Calculated properties

## Se vacancy with added 2 F near the interface of amorphous HfO2 on monolayer WSe2, 1.6 Å into the monolayer WSe2 from interface 1
r2SCAN+rVV10 results
remark: one site in one model; the same calculation in HSE06 missed its lab check
energy separation from the monolayer WSe2 VBM up to the (0/-1) transition level: 0.91 eV
energy separation from the monolayer WSe2 VBM up to the (-1/-2) transition level: 1.39 eV

## Se vacancy near the interface of h-BN on monolayer WSe2, 1.6 Å into the monolayer WSe2 from interface 2, at a site bonded to 3 W
r2SCAN+rVV10 results
remark: one site in one model; one charge is only metastable; includes a wider rearrangement of the stack; not converged with the cell's size; the same calculation in HSE06 missed its lab check
energy separation from the monolayer WSe2 VBM up to the (-1/-2) transition level: 1.79 eV

## O dangling bond on an O with a single Al neighbor near the interface of amorphous Al2O3 on single-layer WSe2, 1.2 Å into the amorphous Al2O3 from interface 2
r2SCAN+rVV10 results
remark: one site in one model; one charge is only metastable; not converged with the cell's size; the same calculation in HSE06 missed its lab check
energy separation from the monolayer WSe2 VBM up to the (+1/0) transition level: -1.14 eV